Calculated properties

gamma-Si₃N₄ (space group Fd3̄m, No. 227), (311)-oriented surface / r2SCAN meta-GGA / surface energy: 3.0 J/m2; vs expt.: Si3N4 (phase not stated): mean surface energy = 1.8 J/m² (powder, clean, not oxidised)
orthorhombic Ga2 O5 Si1 (space group Pnma, No. 62) / r2SCAN meta-GGA / formation energy: -2.4 eV/atom